We ran HSE06 ΔSCF on r2SCAN+rVV10 geometries on a C atom (in C12H29N3Ta; bonded to N and 3 C) of the adsorbed product of the step O-H* + Ta(NtBu)(NEt2)3 → O-Ta(NtBu)(NEt2)2* + HNEt2 on a-HfO2 functionalized with OH at 6.7 groups/nm² (surface coverage 0.84 nm⁻²) (remark: its lab check passed, but had no case like this; one small patch, and a learned potential made the glass; the product may have lower forms) and found that its binding energy E_b of the carbon 1s level with respect to the vacuum level of the surface without adsorbates (calibrated to one measured line) is 290.14 eV.
When a C atom (in C4H11O3P; bonded to 3 H and C) of reacted BuPO3H2 (bonded to the surface, from which Cl came loose) on (2×1)-reconstructed Si(100) surface with each dimer atom capped by one Cl (surface coverage 0.42 nm⁻²) is calculated with r2SCAN ΔSCF on r2SCAN+rVV10 geometries (remark: its lab check passed, but had no case like this; other products may be lower), the binding energy E_b of the carbon 1s level with respect to the vacuum level of the surface without adsorbates (calibrated to one measured line) is 290.23 eV.
We ran r2SCAN ΔSCF on r2SCAN+rVV10 geometries on a C atom (in CH4GaO; bonded to 3 H and Ga) of the adsorbed product of the step O-GaMe2* + H2O → O-GaMe(OH)* + CH4 (earlier: GaMe3 binds at O-H and loses Me as CH4) on hydroxylated rutile SnO2(110), 4.7 OH_t and 4.7 OH_b per nm² (surface coverage 0.78 nm⁻²) (remark: its lab check passed, but had no case like this; the product may have lower forms) and found that its binding energy E_b of the carbon 1s level with respect to the vacuum level of the surface without adsorbates (calibrated to one measured line) is 289.34 eV.
When a C atom (bonded to H and 2 C) of intact adsorbed Ru(EtCp)2 on NiSi(010) (clean surface, Pnma indexing, b = shortest axis) (surface coverage 0.44 nm⁻²) is calculated with RPBE ΔSCF on r2SCAN+rVV10 geometries (remark: its lab check passed, but had no case like this; the thin slab distorts; the surface is metastable, as it has a lower form; partly dissociated, with a bond stretched by over 18%), the BE(C 1s) relative to the Fermi edge with single-line experimental calibration is 283.97 eV.
We ran r2SCAN ΔSCF on r2SCAN+rVV10 geometries on a C atom (bonded to H and 2 C, and to Ta of the surface; C-C 1.52 Å, C-surface Ta 2.27 Å) of intact adsorbed Ru(EtCp)2 on clean, distorted cubic TaN(100) surface (surface coverage 0.65 nm⁻²) (remark: its lab check passed, but had no case like this; the thin slab distorts; the surface is metastable, as it has a lower form; a lower magnetic state wasn't used; partly dissociated, with a bond stretched by over 18%; the slab is probably too thin, so it may be 0.4 eV off; a bond of the surface opens) and found that its BE(C 1s) relative to the Fermi edge with single-line experimental calibration is 283.70 eV.
When a C atom (bonded to H and 2 C, and to Ir of the surface; C-C 1.48 to 1.51 Å, C-surface Ir 2.10 Å; one of 2 alike) of intact adsorbed (1,3-cyclohexadiene)(methylcyclopentadienyl)iridium on bare (111)-oriented iridium surface (surface coverage 0.98 nm⁻²) is calculated with r2SCAN ΔSCF on r2SCAN+rVV10 geometries (remark: its lab check passed, but had no case like this; partly dissociated, with a bond stretched by over 18%), the BE(C 1s) relative to the Fermi edge with single-line experimental calibration is 283.57 eV.
When a C atom (bonded to 2 H, N and C; C-N 1.50 Å, C-C 1.52 Å) of intact adsorbed Zr(NEtMe)4 on bare β-Si3N4 (0001) surface (surface coverage 0.67 nm⁻²) is calculated with HSE06 ΔSCF on r2SCAN+rVV10 geometries (remark: its lab check passed, but had no case like this; the surface is metastable, as it has a lower form; partly dissociated, with a bond stretched by over 18%), the binding energy E_b of the carbon 1s level with respect to the vacuum level of the surface without adsorbates (calibrated to one measured line) is 290.67 eV.
We ran r2SCAN ΔSCF on r2SCAN+rVV10 geometries on a C atom (bonded to 3 H and N; one of 6 alike) of intact adsorbed HfCp(NMe2)3 on bare Ta(110) (coverage 0.81 per nm²) (remark: its lab check passed, but had no case like this; partly dissociated, with a bond stretched by over 18%) and found that its BE(C 1s) relative to the Fermi edge with single-line experimental calibration is 285.73 eV.
We ran r2SCAN ΔSCF on r2SCAN+rVV10 geometries on a C atom (in C12H28HfO4; bonded to H, O and 2 C; C-O 1.41 Å, C-C 1.52 Å; one of 3 alike) of reacted Hf(OiPr)4 (split into C9H21HfO3 (on O) and C3H7O (on Si)) on a-SiO2 functionalized with OH at 4.1 groups/nm² (surface coverage 0.34 nm⁻²) (remark: its lab check passed, but had no case like this; one small patch, and a learned potential made the glass; the surface is metastable, as it has a lower form; other products may be lower) and found that its binding energy E_b of the carbon 1s level with respect to the vacuum level of the surface without adsorbates (calibrated to one measured line) is 291.69 eV.
When a C atom (bonded to 4 C) of intact adsorbed dicobalt hexacarbonyl tert-butylacetylene on hydroxyl-covered monoclinic ZrO2(-111) with a bridging OH density of 4.5 × 10¹⁴ cm⁻² (surface coverage 0.75 nm⁻²) is calculated with HSE06 ΔSCF on r2SCAN+rVV10 geometries (remark: its lab check passed, but had no case like this; at best metastable, as a reacted form is lower; less sure, as electrons probably drifted into a level that the hole pulls down), the binding energy E_b of the carbon 1s level with respect to the vacuum level of the surface without adsorbates (calibrated to one measured line) is 290.56 eV.
We ran r2SCAN ΔSCF on r2SCAN+rVV10 geometries on a C atom (in C2H5Zn; bonded to 3 H and C) of the adsorbed product of the step N-H* + ZnEt2 → N-ZnEt* + C2H6 on AlN(10-10) with one NH2 on each surface Al atom and one H on each surface N atom (surface coverage 1.08 nm⁻²) (remark: its lab check passed, but had no case like this; the product may have lower forms) and found that its binding energy E_b of the carbon 1s level with respect to the vacuum level of the surface without adsorbates (calibrated to one measured line) is 289.18 eV.
When a C atom (in C2H5; bonded to 2 H and C, and to O of the surface) of reacted GaEt3 (split into C4H10Ga (on O) and C2H5CuO (with CuO from the slab, with no bond to the surface)) on clean Cu2O(111) slab (surface coverage 0.81 nm⁻²) is calculated with PBEsol ΔSCF on r2SCAN+rVV10 geometries (remark: its lab check passed, but had no case like this; another termination may be more stable; the surface is metastable, as it has a lower form; includes a rearrangement of the slab; other products may be lower), the binding energy E_b of the carbon 1s level with respect to the vacuum level of the surface without adsorbates (calibrated to one measured line) is 290.94 eV.
We ran r2SCAN ΔSCF on r2SCAN+rVV10 geometries on a C atom (in C9H24HfN3; bonded to 3 H and N; one of 3 alike) of the adsorbed product of the step O-H* + Hf(NEtMe)4 → O-Hf(NEtMe)3* + HNEtMe on (0001)-oriented hexagonal La2O3 with a hydroxylated surface carrying 10.0 OH sites per nm² (surface coverage 0.83 nm⁻²) (remark: its lab check passed, but had no case like this; one of several forms of this termination; the surface is metastable, as it has a lower form; the product may have lower forms; a little less sure, as it converged slowly) and found that its binding energy E_b of the carbon 1s level with respect to the vacuum level of the surface without adsorbates (calibrated to one measured line) is 289.33 eV.
When a C atom (bonded to F, and to 3 Ru of the surface) of intact adsorbed CF on Ru(0001) with 1 ML of H in fcc sites (surface coverage 0.99 nm⁻²) is calculated with r2SCAN ΔSCF on r2SCAN+rVV10 geometries (remark: its lab check passed, but had no case like this; at best metastable, as a reacted form is lower; a bond of the surface opens), the BE(C 1s) relative to the Fermi edge with single-line experimental calibration is 284.97 eV.
We ran PBEsol ΔSCF on r2SCAN+rVV10 geometries on a C atom (in C5H7O2; bonded to 3 H and C; one of 2 alike) of the adsorbed product of the step Cu(acac)2 → Cu(acac)* + acac* on bare (111)-oriented rhodium surface (surface coverage 1.01 nm⁻²) (remark: its lab check passed, but had no case like this; the product may have lower forms) and found that its BE(C 1s) relative to the Fermi edge with single-line experimental calibration is 284.05 eV.
We ran PBEsol ΔSCF on r2SCAN+rVV10 geometries on a C atom (bonded to 3 H and O; C-O 1.47 Å; one of 2 alike) of intact adsorbed SiPh(OMe)3 on a-Al2O3 functionalized with OH at 7.2 groups/nm² (surface coverage 0.45 nm⁻²) (remark: its lab check passed, but had no case like this; one small patch, and a learned potential made the glass; the surface is metastable, as it has a lower form) and found that its binding energy E_b of the carbon 1s level with respect to the vacuum level of the surface without adsorbates (calibrated to one measured line) is 291.98 eV.
We ran PBEsol ΔSCF on r2SCAN+rVV10 geometries on a C atom (in C4MoO4; bonded to O and Mo) of reacted Mo(CO)6 (split into C4MoO4 (on Ti), C (on Ti), O (on Ti) and CO (on Ti)) on bare (0001)-oriented titanium surface (surface coverage 0.84 nm⁻²) (remark: its lab check passed, but had no case like this; other products may be lower) and found that its BE(C 1s) relative to the Fermi edge with single-line experimental calibration is 285.49 eV.
We ran r2SCAN ΔSCF on a C atom (bonded to 5 Ti at 2.00 to 2.11 Å; 2.0 Å from the defect's centre; 2.2 Å into the electrode from the electrode's other outer plane) at a Ti vacancy (4.1 Å into the electrode from the electrode's outer plane) in a stack of m-phase HfO2(001) contacted on both sides by Ti3AlC(001) (remark: atoms' shifts narrowly missed their lab check; one small model of the interface; the stack's own moments are left out) and found that its C 1s CEBE (zero at E_F, scale calibrated to one measured line) is 281.59 eV and its C 1s CLS vs. the average BE in the defect-free electrode interior is -0.39 eV.
When a C atom (bonded to 3 H and Al; C-Al 1.95 Å) of intact adsorbed AlMe2Cl on bare (101) surface of anatase TiO2 (surface coverage 0.86 nm⁻²) is calculated with r2SCAN ΔSCF on r2SCAN+rVV10 geometries (remark: its lab check passed, but had no case like this), the binding energy E_b of the carbon 1s level with respect to the vacuum level of the surface without adsorbates (calibrated to one measured line) is 288.27 eV.
We ran PBEsol ΔSCF on r2SCAN+rVV10 geometries on a C atom (in C5H7O2; bonded to O and 2 C; one of 2 alike) of reacted acetylacetone (enol) (split into C5H7O2 (on Zn) and H (on O)) on hydroxylated wurtzite ZnO(10-10) with 3.0 terminal OH, 3.0 bridging OH and 3.0 H2O per nm² (surface coverage 0.75 nm⁻²) (remark: other products may be lower; less sure, as electrons probably drifted into a level that the hole pulls down) and found that its binding energy E_b of the carbon 1s level with respect to the vacuum level of the surface without adsorbates (calibrated to one measured line) is 291.47 eV.
We ran PBEsol ΔSCF on r2SCAN+rVV10 geometries on a C atom (in C3CoO3; bonded to O and Co, and to Ti of the surface; one of 2 alike) of reacted Co(CO)3(NO) (split into C3CoO3 (on Si and Ti), N (on Si and Ti) and O (on Si and Ti)) on clean C54-TiSi2(001) (surface coverage 0.64 nm⁻²) (remark: its lab check passed, but had no case like this; the thin slab distorts; the surface is metastable, as it has a lower form; other products may be lower) and found that its BE(C 1s) relative to the Fermi edge with single-line experimental calibration is 286.22 eV.
We ran r2SCAN ΔSCF on r2SCAN+rVV10 geometries on a C atom (in C5H7O2; bonded to 3 H and C; 2.8 Å above the adsorbate-free surface's top heavy atom) of reacted acetylacetone (enol) (split into C5H7O2 (on Ga) and H (on O)) on hydroxylated (010) surface of β-Ga2O3 with OH densities of 5.8 nm⁻² (terminal) and 5.8 nm⁻² (bridging) (surface coverage 0.73 nm⁻²) (remark: its lab check passed, but had no case like this; other products may be lower) and found that its binding energy E_b of the carbon 1s level with respect to the vacuum level of the surface without adsorbates (calibrated to one measured line) is 290.64 eV.
When a C atom (in C13H17HfO; bonded to 3 H and O) of reacted Hf(MeCp)2Me(OMe) (split into C13H17HfO (on Mo and O) and CH3 (on Mo)) on Mo(110), with half a layer of O in threefold hollows (2×1) (coverage 0.55 per nm²) is calculated with RPBE ΔSCF on r2SCAN+rVV10 geometries (remark: its lab check passed, but had no case like this; other products may be lower), the BE(C 1s) relative to the Fermi edge with single-line experimental calibration is 286.11 eV.
When a C atom (bonded to 3 H and Al; one of 2 alike) of intact adsorbed AlMe3 on clean GaAs(110) slab (surface coverage 0.74 nm⁻²) is calculated with r2SCAN ΔSCF on r2SCAN+rVV10 geometries (remark: its lab check passed, but had no case like this), the binding energy E_b of the carbon 1s level with respect to the vacuum level of the surface without adsorbates (calibrated to one measured line) is 288.45 eV.
We ran HSE06 ΔSCF on r2SCAN+rVV10 geometries on a C atom (in C6H18N3Zr; bonded to 3 H and N; one of 6 alike) of the adsorbed product of the step O-H* + Zr(NMe2)4 → O-Zr(NMe2)3* + HNMe2 on amorphous Ta2O5 with 4.7 OH per nm² (coverage 0.79 per nm²) (remark: its lab check passed, but had no case like this; one small patch, and a learned potential made the glass; the surface is metastable, as it has a lower form; the product may have lower forms) and found that its binding energy E_b of the carbon 1s level with respect to the vacuum level of the surface without adsorbates (calibrated to one measured line) is 290.21 eV.